DFT results

InSnSr2 (space group No. 225)
functional: mBEEF
remark: doubtful: it includes the strain energy of another functional's geometry
formation energy: -0.6 eV per atom

Ga2I6Sn (space group No. 146), two-dimensional (2D) nanosheet, 1-layer
functional: PET-MAD-S 1.6 (machine-learned potential)
remark: doubtful: it includes the strain energy of another functional's geometry
formation energy: -0.7 eV per atom

Cd2Cu4SeSi2Te7 (space group No. 1)
functional: DFT-LDA
remark: doubtful: it includes the strain energy of another functional's geometry
formation energy: -0.1 eV per atom

Cu2SiTe4 (space group No. 121)
functional: PET-MAD-S 1.6 (machine-learned potential)
formation energy: -0.1 eV per atom

Ir4Sb4Se3S (space group R3)
functional: revTPSS
remark: doubtful: it includes the strain energy of another functional's geometry
formation energy: -0.4 eV per atom

Na2LiCoH6 (space group P-3m1)
functional: GGA-PBEsol
formation energy: -0.3 eV per atom

Cu4STe5Zr2 (space group No. 8)
functional: GGA-PBEsol
formation energy: -0.6 eV per atom

Nb2Se6Ti (space group No. 12), two-dimensional (2D) nanosheet, 1-layer
functional: HSE06+D3(BJ)
remark: doubtful: it includes the strain energy of another functional's geometry
formation energy: -0.8 eV per atom

As4Ba2Ga2Mg (space group No. 12)
functional: GGA-PBEsol
formation energy: -0.7 eV per atom

MoN3Ta2 (space group No. 189)
functional: r²SCAN-L
remark: doubtful: it includes the strain energy of another functional's geometry
formation energy: -1.0 eV per atom

Ba2S3SeV (space group No. 4)
functional: GGA-PBEsol
formation energy: -1.6 eV per atom

Ge2Ni2RhSc3Si (space group No. 38)
functional: GGA-PBEsol
formation energy: -0.9 eV per atom